Simulation summary

Compound, Symmetry, System, Method, Result
Cu₅Co₃Ni₆, Cm, -, PBEsol, density of states within about 0.4 eV of the Fermi level 1.112 states/eV per atom; spin polarisation near the Fermi level -53.70 %; largest spin moment on one atom 1.654 μB
Y₅NiPb₃, P6₃/mcm, "Ag_{Ni}, 1 in 4", r2SCAN, density of states within about 0.4 eV of the Fermi level 0.655 states/eV per atom
Ba2CuN2, I4/mmm, "neutral O interstitial, 25-atom cell", r2SCAN, density of states within about 0.4 eV of the Fermi level 0.587 states/eV per atom
YAuBi₂, C2/m, "Va_{Bi} (q = 0) (12-fold site), 32-atom cell", r2SCAN, density of states within about 0.4 eV of the Fermi level 0.365 states/eV per atom
Ta₂MoN₃, P6̄m2, -, BEEF-vdW, density of states within about 0.4 eV of the Fermi level 0.366 states/eV per atom
hcp lithium, P6₃/mmc, -, PBEsol, density of states within about 0.4 eV of the Fermi level 0.481 states/eV per atom
Ni₃AuSb₈, R3̄, -, PBEsol, density of states within about 0.4 eV of the Fermi level 0.405 states/eV per atom
PdGaO2, P63/mmc, -, HSE06, density of states within about 0.4 eV of the Fermi level 0.073 states/eV per atom